We ran r²SCAN ΔSCF on P(S)–C(S) in molybdenite (MoS₂) (P6₃/mmc) (2H polytype, at the measured lattice, charge -1, atom: Mo with 1 C at 2.01 Å, 4 S at 2.38 to 2.39 Å and 1 P at 2.43 Å, 2.0 Å from the defect) (remark: such values missed their lab check, which had only other elements) and found that its Mo 3d core-level shift relative to the perfect crystal is -0.83 eV, its Mo 3d initial-state CLS vs. defect-free bulk is -0.86 eV and its final-state contribution to the Mo 3d core-level shift relative to the perfect crystal is 0.03 eV.